Computed values

- Rh4Pt3Ir (space group R-3m), pressurized to 3 GPa: HSE06 density of states within about 0.2 eV of the Fermi energy 1.127 states/eV per atom
- Zn4NiLa (space group P-6m2): LDA density of states within about 0.2 eV of the Fermi energy 0.539 states/eV per atom
- HfCaN2 (space group R-3m): r2SCAN density of states within about 0.2 eV of the Fermi energy 0.478 states/eV per atom, mean Fermi velocity ⟨v_F⟩ 3.079 10⁵ m/s
- Au3PtCa2 (space group R-3m), using the Ca2PtNi3 cell parameters: r2SCAN density of states within about 0.2 eV of the Fermi energy 0.429 states/eV per atom, free-carrier plasma energy averaged over all directions 4.877 eV, free-carrier plasma energy in the ab plane 5.119 eV, ω_p ∥ c 4.352 eV, directionally averaged resistivity–mean free path product 12.32 10⁻¹⁶ Ω m², in-plane ρ_0 × λ (⊥ c) 11.32 10⁻¹⁶ Ω m²